First-principles data

Compound & Case & Functional & Remark & Result \\
\hline
amorphous multicomponent oxide with In, Ga and Zn cations in a mole ratio of 3:1:1 & In atom (neighbours O at 2.11, 2.13, 2.14, 2.17 and 2.30 Å; nearest metal In at 3.19 Å; 4.36 Å from the defect) at an O vacancy (charge +1; the missing O was bonded to 2 In and 1 Ga; nearest metals In at 1.7 Å, Ga at 2.0 Å, In at 2.3 Å, In at 3.0 Å and In at 3.4 Å) & r²SCAN & a learned potential made the glass; it may ionize in a larger cell; this form is never the stable one in HSE06 & s-like net spin within the atom's PAW radius 0.004 electrons; np↑ − np↓ within the atomic PAW sphere 0.001 electrons; d spin density integrated over the atom's PAW sphere 0.001 electrons \\
amorphous In-Ga-Zn oxide (In:Ga:Zn = 4:1:1) & Zn atom (neighbours O at 1.87, 1.91 and 1.93 Å; nearest metal In at 3.05 Å; 1.96 Å from the defect) at an O vacancy holding one H (charge 0; as H on metal; the missing O was bonded to 1 In and 2 Ga; nearest metals In at 1.9 Å, Zn at 2.0 Å, In at 2.4 Å, In at 2.5 Å and Ga at 3.4 Å) & HSE06 on r²SCAN geometries & a learned potential made the glass; the structure isn't a minimum in HSE06; this form is never the stable one in HSE06 & s-like net spin within the atom's PAW radius 0.003 electrons; np↑ − np↓ within the atomic PAW sphere 0.016 electrons; d spin density integrated over the atom's PAW sphere 0.016 electrons \\
amorphous multicomponent oxide with In, Ga and Zn cations in a mole ratio of 4:2:3 & O atom (neighbours Ga at 1.92 Å (which has 3 O), Ga at 2.02 Å (5 O), In at 2.19 Å (6 O), In at 2.22 Å (6 O); 2.96 Å from the defect) at an O vacancy (charge +1; the missing O was bonded to 1 In, 1 Ga and 1 Zn; nearest metals Ga at 1.7 Å, Zn at 1.9 Å, In at 2.1 Å, In at 3.2 Å and Ga at 3.3 Å) & HSE06 on r²SCAN geometries & a learned potential made the glass; this form is never the stable one in HSE06 & s-like net spin within the atom's PAW radius 0.004 electrons; np↑ − np↓ within the atomic PAW sphere 0.032 electrons \\
amorphous Ga-Zn-O with Ga:Zn = 1:5 & O atom (neighbours Zn at 1.96 Å (which has 3 O), Zn at 2.01 Å (3 O), Zn at 2.03 Å (4 O), Zn at 2.20 Å (4 O); 2.89 Å from the defect) at an O vacancy (charge +1; the missing O was bonded to 4 Zn; nearest metals Zn at 1.6 Å, Zn at 2.1 Å, Zn at 2.7 Å, Zn at 2.7 Å and Ga at 3.2 Å) & HSE06 on r²SCAN geometries & a learned potential made the glass; this form is never the stable one in HSE06 & s-like net spin within the atom's PAW radius 0.008 electrons; np↑ − np↓ within the atomic PAW sphere 0.050 electrons \\
amorphous In-Zn oxide (In:Zn = 2:1) & H atom (neighbours Zn at 1.85 Å (which has 4 O), Zn at 1.89 Å (5 O); nearest O at 2.27 and 2.36 Å) with the most spin in its sphere at interstitial H (charge 0; as H on metal; nearest metals Zn at 1.8 Å, Zn at 1.9 Å, Zn at 2.4 Å, In at 2.6 Å and In at 2.9 Å) & r²SCAN & a learned potential made the glass; the structure isn't a minimum in HSE06; this form is never the stable one in HSE06 & s-like net spin within the atom's PAW radius 0.211 electrons \\
amorphous In-Ga oxide (In:Ga = 1:1) & In atom (neighbours O at 2.11, 2.12, 2.16, 2.18, 2.27 and 2.54 Å; nearest metal In at 3.21 Å; 4.76 Å from the defect) at an O vacancy (charge +1; the missing O was bonded to 1 In and 2 Ga; nearest metals Ga at 1.9 Å, Ga at 2.0 Å, In at 2.5 Å, In at 2.9 Å and Ga at 3.2 Å) & r²SCAN & a learned potential made the glass; it may ionize in a larger cell; this form is never the stable one in HSE06 & s-like net spin within the atom's PAW radius 0.005 electrons; np↑ − np↓ within the atomic PAW sphere 0.003 electrons; d spin density integrated over the atom's PAW sphere 0.001 electrons \\
amorphous InGaZnO4 of low density (4.75 g/cm³) & In atom (neighbours O at 2.06, 2.07 and 2.07 Å; nearest metal Ga at 3.05 Å; 1.63 Å from the defect) with the most spin in its sphere at an O vacancy (charge +1; the missing O was bonded to 2 In and 1 Ga; nearest metals In at 1.6 Å, Ga at 1.9 Å, Zn at 2.5 Å, In at 2.8 Å and Ga at 3.0 Å) & HSE06 on r²SCAN geometries & a learned potential made the glass; this form is never the stable one in HSE06 & s-like net spin within the atom's PAW radius 0.073 electrons; np↑ − np↓ within the atomic PAW sphere 0.081 electrons; d spin density integrated over the atom's PAW sphere 0.012 electrons \\
amorphous Ga-Zn-O with Ga:Zn = 1:1 & Ga atom (neighbours O at 1.83, 1.83 and 1.92 Å; nearest metal Ga at 2.61 Å; 4.38 Å from the defect) with the most spin in its sphere at an O vacancy holding one H (charge 0; as H on metal; the missing O was bonded to 3 Ga; nearest metals Ga at 1.8 Å, Ga at 1.9 Å, Ga at 2.3 Å, Zn at 3.1 Å and Zn at 3.2 Å) & HSE06 on r²SCAN geometries & a learned potential made the glass; this form is never the stable one in HSE06 & s-like net spin within the atom's PAW radius 0.087 electrons; np↑ − np↓ within the atomic PAW sphere 0.102 electrons; d spin density integrated over the atom's PAW sphere 0.014 electrons \\
amorphous In-Ga-O with In:Ga = 1:5 & H atom (neighbours Ga at 1.65 Å (which has 4 O), Ga at 2.05 Å (5 O); nearest O at 2.52 and 2.62 Å) at an O vacancy holding one H (charge 0; as H on metal; the missing O was bonded to 3 Ga; nearest metals Ga at 1.8 Å, Ga at 2.0 Å, Ga at 2.7 Å, Ga at 3.1 Å and Ga at 3.4 Å) & LAK on r²SCAN geometries & a learned potential made the glass; this form is never the stable one in HSE06 & s-like net spin within the atom's PAW radius 0.002 electrons \\
amorphous Ga2O3 & O atom (neighbours Ga at 1.78 Å (which has 4 O), Ga at 1.89 Å (4 O), Ga at 1.91 Å (4 O); 2.06 Å from the defect) at an O vacancy (charge +1; the missing O was bonded to 3 Ga; nearest metals Ga at 1.7 Å, Ga at 1.7 Å, Ga at 2.5 Å, Ga at 3.1 Å and Ga at 3.1 Å) & LAK on r²SCAN geometries & a learned potential made the glass; this form is never the stable one in HSE06 & s-like net spin within the atom's PAW radius 0.007 electrons; np↑ − np↓ within the atomic PAW sphere 0.052 electrons \\
amorphous multicomponent oxide with In, Ga and Zn cations in a mole ratio of 1:3:2 & In atom (neighbours O at 2.11, 2.12, 2.18, 2.19, 2.29 and 2.44 Å; nearest metal Ga at 2.97 Å; 2.44 Å from the defect) at an O vacancy (charge +1; the missing O was bonded to 1 In and 3 Ga; nearest metals Ga at 1.6 Å, Ga at 1.8 Å, Ga at 2.3 Å, In at 2.4 Å and Ga at 3.2 Å) & LAK on r²SCAN geometries & a learned potential made the glass; this form is never the stable one in HSE06 & s-like net spin within the atom's PAW radius -0.002 electrons; np↑ − np↓ within the atomic PAW sphere -0.002 electrons; d spin density integrated over the atom's PAW sphere 0.000 electrons \\
amorphous multicomponent oxide with In, Ga and Zn cations in a mole ratio of 2:3:1 & O atom (neighbours In at 2.11 Å (which has 5 O), Ga at 2.14 Å (5 O), In at 2.20 Å (6 O), In at 2.36 Å (4 O); 3.3 Å from the defect) at an O vacancy holding one H (charge 0; as H on metal; the missing O was bonded to 1 In and 2 Ga; nearest metals In at 1.8 Å, Ga at 1.9 Å, Ga at 2.4 Å, Zn at 2.8 Å and In at 3.0 Å) & r²SCAN & a learned potential made the glass; this form is never the stable one in HSE06 & s-like net spin within the atom's PAW radius 0.008 electrons; np↑ − np↓ within the atomic PAW sphere 0.064 electrons \\
amorphous multicomponent oxide with In, Ga and Zn cations in a mole ratio of 1:3:6 & O atom (neighbours Ga at 1.86 Å (which has 4 O), Zn at 1.95 Å (4 O), Zn at 2.06 Å (4 O), Zn at 2.25 Å (5 O); 2.39 Å from the defect) at interstitial H (charge 0; as H on metal; nearest metals Zn at 1.8 Å, Ga at 2.8 Å, Zn at 2.9 Å, Zn at 3.0 Å and Zn at 3.2 Å) & r²SCAN & a learned potential made the glass; the structure isn't a minimum in HSE06; this form is never the stable one in HSE06 & s-like net spin within the atom's PAW radius 0.002 electrons; np↑ − np↓ within the atomic PAW sphere 0.053 electrons \\
amorphous In-Ga-O with In:Ga = 1:2 & In atom (neighbours O at 2.12, 2.16, 2.17, 2.20, 2.21 and 2.23 Å; nearest metal Ga at 2.91 Å; 4.23 Å from the defect) at an O vacancy (charge +1; the missing O was bonded to 1 In and 2 Ga; nearest metals Ga at 1.8 Å, Ga at 2.0 Å, In at 2.3 Å, In at 3.3 Å and Ga at 3.5 Å) & LAK on r²SCAN geometries & a learned potential made the glass; it may ionize in a larger cell; this form is never the stable one in HSE06 & s-like net spin within the atom's PAW radius 0.004 electrons; np↑ − np↓ within the atomic PAW sphere 0.001 electrons; d spin density integrated over the atom's PAW sphere 0.001 electrons \\
amorphous multicomponent oxide with In, Ga and Zn cations in a mole ratio of 2:1:3 & H atom (neighbours Zn at 1.83 Å (which has 4 O), Zn at 1.88 Å (4 O); nearest O at 2.20 and 2.26 Å) with the most spin in its sphere at interstitial H (charge 0; as H on metal; nearest metals Zn at 1.8 Å, Zn at 1.9 Å, Zn at 2.6 Å, Ga at 2.6 Å and Zn at 3.0 Å) & LAK on r²SCAN geometries & a learned potential made the glass; the structure isn't a minimum in HSE06; this form is never the stable one in HSE06 & s-like net spin within the atom's PAW radius 0.240 electrons \\
amorphous multicomponent oxide with In, Ga and Zn cations in a mole ratio of 1:1:4 & O atom (neighbours Zn at 1.90 Å (which has 3 O), Zn at 2.00 Å (4 O), Zn at 2.03 Å (5 O), Zn at 2.06 Å (4 O); 2.94 Å from the defect) at an O vacancy (charge +1; the missing O was bonded to 4 Zn; nearest metals Zn at 1.8 Å, Zn at 1.9 Å, Zn at 2.0 Å, Zn at 2.3 Å and Ga at 3.5 Å) & HSE06 on r²SCAN geometries & a learned potential made the glass; this form is never the stable one in HSE06 & s-like net spin within the atom's PAW radius 0.002 electrons; np↑ − np↓ within the atomic PAW sphere 0.049 electrons \\
amorphous multicomponent oxide with In, Ga and Zn cations in a mole ratio of 1:2:1 & Ga atom (neighbours O at 1.82, 1.84, 1.86 and 1.89 Å; nearest metal Ga at 3.07 Å; 4.44 Å from the defect) at an O vacancy (charge +1; the missing O was bonded to 1 In and 2 Ga; nearest metals Ga at 1.7 Å, In at 1.8 Å, Ga at 2.8 Å, Zn at 3.3 Å and Ga at 3.4 Å) & LAK on r²SCAN geometries & a learned potential made the glass; this form is never the stable one in HSE06 & s-like net spin within the atom's PAW radius 0.002 electrons; np↑ − np↓ within the atomic PAW sphere 0.002 electrons; d spin density integrated over the atom's PAW sphere 0.001 electrons \\
amorphous multicomponent oxide with In, Ga and Zn cations in a mole ratio of 2:1:2 & O atom (neighbours Zn at 1.95 Å (which has 4 O), In at 2.17 Å (5 O), In at 2.23 Å (6 O), In at 2.23 Å (4 O); 3.13 Å from the defect) at an O vacancy holding one H (charge 0; as H on metal; the missing O was bonded to 2 In and 1 Zn; nearest metals Zn at 1.8 Å, In at 2.1 Å, In at 2.4 Å, Zn at 2.9 Å and Ga at 3.6 Å) & HSE06 on r²SCAN geometries & a learned potential made the glass; this form is never the stable one in HSE06 & s-like net spin within the atom's PAW radius 0.006 electrons; np↑ − np↓ within the atomic PAW sphere 0.060 electrons \\
amorphous multicomponent oxide with In, Ga and Zn cations in a mole ratio of 3:2:1 & Ga atom (neighbours O at 1.82, 1.82 and 1.87 Å; nearest metal In at 3.20 Å; 1.78 Å from the defect) with the most spin in its sphere at an O vacancy (charge +1; the missing O was bonded to 1 In and 2 Ga; nearest metals Ga at 1.8 Å, Ga at 2.1 Å, In at 2.6 Å, Ga at 3.3 Å and Zn at 3.6 Å) & r²SCAN & a learned potential made the glass; it may ionize in a larger cell; this form is never the stable one in HSE06 & s-like net spin within the atom's PAW radius 0.084 electrons; np↑ − np↓ within the atomic PAW sphere 0.092 electrons; d spin density integrated over the atom's PAW sphere 0.005 electrons \\
amorphous multicomponent oxide with In, Ga and Zn cations in a mole ratio of 10:1:1 & In atom (neighbours O at 2.02, 2.06, 2.07 and 2.08 Å; nearest metal In at 3.14 Å; 3.05 Å from the defect) at an O vacancy holding one H (charge 0; as H on metal; the missing O was bonded to 3 In; nearest metals In at 2.1 Å, In at 2.1 Å, In at 3.1 Å, In at 3.7 Å and Ga at 3.7 Å) & HSE06 on r²SCAN geometries & a learned potential made the glass; it may ionize in a larger cell; this form is never the stable one in HSE06 & s-like net spin within the atom's PAW radius 0.014 electrons; np↑ − np↓ within the atomic PAW sphere 0.008 electrons; d spin density integrated over the atom's PAW sphere 0.001 electrons \\
amorphous In-Zn-O with In:Zn = 1:5 & O atom (neighbours Zn at 1.93 Å (which has 4 O), Zn at 2.05 Å (4 O), In at 2.16 Å (6 O), In at 2.23 Å (6 O); 5.12 Å from the defect) at interstitial H (charge 0; as H on metal; nearest metals Zn at 1.7 Å, Zn at 1.7 Å, In at 2.8 Å, Zn at 3.0 Å and In at 3.0 Å) & LAK on r²SCAN geometries & a learned potential made the glass; the structure isn't a minimum in HSE06; this form is never the stable one in HSE06 & s-like net spin within the atom's PAW radius 0.002 electrons; np↑ − np↓ within the atomic PAW sphere 0.074 electrons \\
amorphous multicomponent oxide with In, Ga and Zn cations in a mole ratio of 3:1:2 & Zn atom (neighbours O at 1.97, 1.99, 2.00 and 2.25 Å; H at 1.75 Å; nearest metal Zn at 2.89 Å; 1.75 Å from the defect) at interstitial H (charge 0; as H on metal; nearest metals Zn at 1.7 Å, Zn at 1.9 Å, In at 2.7 Å, Ga at 3.1 Å and In at 3.3 Å) & r²SCAN & a learned potential made the glass; the structure isn't a minimum in HSE06; this form is never the stable one in HSE06 & s-like net spin within the atom's PAW radius -0.003 electrons; np↑ − np↓ within the atomic PAW sphere 0.008 electrons; d spin density integrated over the atom's PAW sphere 0.054 electrons \\
amorphous Ga-Zn-O with Ga:Zn = 5:1 & O atom (neighbours Ga at 1.84 Å (which has 4 O), Ga at 1.91 Å (3 O), Ga at 2.00 Å (5 O); 3.38 Å from the defect) at an O vacancy holding one H (charge 0; as H on metal; the missing O was bonded to 3 Ga; nearest metals Ga at 1.8 Å, Ga at 2.0 Å, Ga at 2.1 Å, Ga at 3.2 Å and Ga at 3.4 Å) & r²SCAN & a learned potential made the glass; it may ionize in a larger cell; this form is never the stable one in HSE06 & s-like net spin within the atom's PAW radius 0.008 electrons; np↑ − np↓ within the atomic PAW sphere 0.042 electrons \\
amorphous multicomponent oxide with In, Ga and Zn cations in a mole ratio of 1:1:2 & O atom (neighbours Zn at 1.90 Å (which has 2 O), Ga at 1.97 Å (5 O), Zn at 2.07 Å (3 O), Zn at 2.16 Å (5 O); 2.45 Å from the defect) at an O vacancy holding one H (charge 0; as H on metal; the missing O was bonded to 1 Ga and 3 Zn; nearest metals Zn at 1.8 Å, Ga at 1.8 Å, Zn at 2.9 Å, Zn at 3.4 Å and Zn at 3.4 Å) & LAK on r²SCAN geometries & a learned potential made the glass; this form is never the stable one in HSE06 & s-like net spin within the atom's PAW radius 0.004 electrons; np↑ − np↓ within the atomic PAW sphere 0.052 electrons \\